monoclinic HfO2 [#14], Cu interstitial, in its lowest form at each charge
functional: HSE06
remark: not checked against measurements
minimum principal component of the elastic dipole tensor, charge state -1, Fermi level at the valence band maximum (positive for expansion): 6.3 eV
elastic dipole P_mid (intermediate eigenvalue, positive for outward expansion of the crystal), charge -1, EF = VBM: 12.6 eV
largest principal value of the elastic dipole tensor in charge state -1 with the Fermi level at the VBM (positive for lattice expansion): 19.7 eV

4H-SiC, N on the C site complexed with the O interstitial, in its lowest form at each charge
functional: HSE06
remark: not checked against measurements
minimum principal component of the elastic dipole tensor, charge state -1, Fermi level at the valence band maximum (positive for expansion): 9.1 eV
elastic dipole P_mid (intermediate eigenvalue, positive for outward expansion of the crystal), charge -1, EF = VBM: 9.7 eV
largest principal value of the elastic dipole tensor in charge state -1 with the Fermi level at the VBM (positive for lattice expansion): 12.0 eV

α-Al2O3 [#167], Si on the Al site complexed with an O self-interstitial, in its lowest form at each charge
functional: r2SCAN
remark: not checked against measurements
minimum principal component of the elastic dipole tensor, charge state -3, Fermi level at the valence band maximum (positive for expansion): 4.8 eV
elastic dipole P_mid (intermediate eigenvalue, positive for outward expansion of the crystal), charge -3, EF = VBM: 47.1 eV
largest principal value of the elastic dipole tensor in charge state -3 with the Fermi level at the VBM (positive for lattice expansion): 52.7 eV